DFT results

PBEsol on HSE06 geometries predicts that N on O's site next to interstitial F in monoclinic ZrO2 [P21/c] (charge -1, spin 1/2, on the O site with 3 Zr at a mean 2.09 Å, about C1 symmetry, nucleus: Zr with 7 O at 2.05 to 2.29 Å, 4.4 Å from the atom with the most spin) (remark: this charge is never the stable one; the isotropic part lacks core polarization) has a ⁹¹Zr dipolar hyperfine term T (A∥ = a_iso + 2T) of -1.69 MHz.

PBEsol on HSE06 geometries gives a substitutional gallium impurity at the hafnium site complexed with a hydrogen interstitial defect in ordered Hf0.5Zr0.5O2 [Pc, #7] (polar orthorhombic phase, Hf and Zr in alternate (001) planes, charge -1, spin 1/2, about C1 symmetry, nucleus: Zr with 7 O at 2.03 to 2.28 Å, 3.28 Å from the atom with the most spin) (remark: this charge is never the stable one; the isotropic part lacks core polarization) a ⁹¹Zr dipolar hyperfine term T (A∥ = a_iso + 2T) of -0.61 MHz.